Formula	Space group	Case	Theory	Remark	Highest-frequency Γ mode without LO–TO splitting [cm^-1]
CaBa₄Se₃S₂	Cm, no. 8	-	DFT (PBEsol)	without LO-TO splitting	216
MgCdPd₃Si	R3m, no. 160	uniaxial [11̄00] strain of -1.6%	MACE-MPA-0 (machine-learned potential)	without LO-TO splitting	334
YHfB4	Immm	-	SevenNet-0 (machine-learned potential)	without LO-TO splitting	677
BaSnS₃	R3̄c, no. 167	-	MACE-MPA-0 (machine-learned potential)	without LO-TO splitting	285
AgAlSiSe₄	I4̄, no. 82	uniaxial [001] strain of -1%	DFT (PBEsol)	without LO-TO splitting	413
CsLiMgS₂	C2/m, no. 12	-	HISS	without LO-TO splitting	423
W₃VSi₂C₆	P3m1, no. 156	-	MACE-MPA-0 (machine-learned potential)	without LO-TO splitting	710
Ra₃SrO₄	Cmmm, no. 65	-	DFT (r2SCAN)	without LO-TO splitting	408
HfSnO4	Cmmm	-	DFT (PBEsol)	without LO-TO splitting	760
NbVAu₂	P4/mmm, no. 123	-	PET-OMat-S (machine-learned potential)	without LO-TO splitting	188
Cd₃Hg₂S₄Te	Imm2, no. 44	-	DFT-LDA	without LO-TO splitting	278
InGaPSb	R3m	-	DFT (PBEsol)	without LO-TO splitting	318